{"formula": "SSe₃V₂", "case": "two-dimensional crystal", "xc": "PW91", "remark": "doubtful", "work function φ [eV]": 5.46}
{"formula": "ReSTe", "case": "two-dimensional crystal, with the lattice vectors of NbSTe", "xc": "GGA-PBE", "remark": "doubtful", "work function φ [eV]": 3.47}
{"formula": "Te₄TiW", "case": "two-dimensional crystal", "xc": "HSE", "remark": "doubtful: this k-mesh is coarse for a metal", "work function φ [eV]": 5.01}
{"formula": "ReSe₄Zr", "case": "two-dimensional crystal, with the lattice vectors of MoReSe₄", "xc": "GGA-PBE", "work function φ [eV]": 5.20}
{"formula": "LuTe3", "case": "sheet", "xc": "GGA-PBE", "work function φ [eV]": 4.77}
{"formula": "CuBi2S4", "case": "sheet, on the lattice of MnBi2S4", "xc": "GGA-PBEsol", "work function φ [eV]": 5.77}
{"formula": "Hf₄S₃Se₃Te₂", "case": "two-dimensional crystal, with the lattice vectors of Pt₄Se₃S₃Te₂", "xc": "LDA", "remark": "doubtful", "work function φ [eV]": 5.38}
{"formula": "zirconium pentatelluride", "case": "two-dimensional crystal, under an in-plane biaxial strain of +1.6%", "xc": "LDA", "work function φ [eV]": 4.77}
{"formula": "MoSe₃TaTe", "case": "two-dimensional crystal, under an in-plane biaxial strain of +2%", "xc": "LDA", "remark": "doubtful", "work function φ [eV]": 5.66}
{"formula": "HfSe₂Te₂V", "case": "two-dimensional crystal", "xc": "GGA-PBE", "remark": "doubtful", "work function φ [eV]": 4.91}
{"formula": "S₄SnV", "case": "two-dimensional crystal, with the lattice vectors of VSnSe₄", "xc": "GGA-PBEsol", "work function φ [eV]": 6.10}
{"formula": "InNbS₃", "case": "two-dimensional crystal, under an in-plane biaxial strain of -0.75%", "xc": "LDA", "remark": "doubtful", "work function φ [eV]": 4.52}
{"formula": "SnSSe", "case": "sheet, on the lattice of WSSe", "xc": "GGA-PBEsol", "remark": "doubtful", "work function φ [eV]": 5.39}
{"formula": "S₄SbV", "case": "two-dimensional crystal, with the lattice vectors of SbVSe₄", "xc": "LDA", "work function φ [eV]": 5.97}
{"formula": "SSe₃SnZr", "case": "two-dimensional crystal, +2.4% uniaxial strain along the shortest lattice vector", "xc": "GGA-PBEsol", "remark": "doubtful", "work function φ [eV]": 6.08}
{"formula": "tantalum iridium telluride", "case": "two-dimensional crystal, under an in-plane biaxial strain of +1%", "xc": "LDA", "work function φ [eV]": 4.77}
{"formula": "Nb₃S₄Se₂", "case": "two-dimensional crystal", "xc": "GGA-PBEsol", "remark": "doubtful", "work function φ [eV]": 5.81}
{"formula": "CoNbTe₂", "case": "two-dimensional crystal", "xc": "GGA-PBE", "work function φ [eV]": 4.37}
{"formula": "CuO₂Sn", "case": "two-dimensional crystal, +2.4% in-plane uniaxial strain perpendicular to the shortest lattice vector, other dimensions fixed", "xc": "GGA-PBE", "work function φ [eV]": 5.25}
{"formula": "ReTe2", "case": "sheet", "xc": "GGA-PBEsol", "work function φ [eV]": 3.81}
{"formula": "CoNbS₄", "case": "two-dimensional crystal", "xc": "GGA-PBEsol", "work function φ [eV]": 5.20}
{"formula": "hafnium pentatelluride", "case": "two-dimensional crystal", "xc": "GGA-PBE", "work function φ [eV]": 4.37}
{"formula": "zinc indate", "case": "two-dimensional crystal", "xc": "PBE+D3", "remark": "doubtful", "work function φ [eV]": 6.34}
{"formula": "S₂Se₂TaW", "case": "two-dimensional crystal, -1.6% in-plane uniaxial strain perpendicular to the shortest lattice vector", "xc": "GGA-PBEsol", "remark": "doubtful", "work function φ [eV]": 5.58}
{"formula": "ReS₃SeTi", "case": "two-dimensional crystal", "xc": "GGA-PBE", "remark": "doubtful", "work function φ [eV]": 5.57}
{"formula": "SSeV", "case": "two-dimensional crystal, under an in-plane biaxial strain of -0.5%", "xc": "GGA-PBEsol", "work function φ [eV]": 5.19}
{"formula": "SnPtTe4", "case": "sheet", "xc": "WC", "work function φ [eV]": 4.75}
{"formula": "nickel(II) telluride", "case": "two-dimensional crystal", "xc": "GGA-PBE", "work function φ [eV]": 4.48}
{"formula": "Nb5S8", "case": "sheet, +3.2% biaxial strain in its plane", "xc": "GGA-PBE", "work function φ [eV]": 5.95}
{"formula": "TiSnSe4", "case": "sheet", "xc": "GGA-PBEsol", "work function φ [eV]": 5.85}
{"formula": "SeTeZr", "case": "two-dimensional crystal, with the lattice vectors of MoSeTe", "xc": "PW91", "remark": "doubtful", "work function φ [eV]": 4.45}
{"formula": "VSnSe4", "case": "sheet, on the lattice of TaSnSe4", "xc": "GGA-PBE", "work function φ [eV]": 5.51}